formula  space group  method  result
SrCd2Br6  C2/m  DFT-HSE06  calculated smallest direct gap 4.18 eV
TlTeF5  Pbcm  DFT-r2SCAN  calculated smallest direct gap 5.33 eV
beta-HfB2O5  -  DFT-HSE06  calculated smallest direct gap 6.42 eV
TaOAt2  C2/m  HSE06+D3  calculated smallest direct gap 1.56 eV; D_calc 9.48 g/cc; decomposition energy (negative if stable) -22 meV per atom